Q: What does r2SCAN meta-GGA give for BaB2S4 (Cc)?
A: The K0 is 32 GPa.

Q: What does r2SCAN meta-GGA give for TiMoC2 (R-3m)?
A: The K0 is 310 GPa.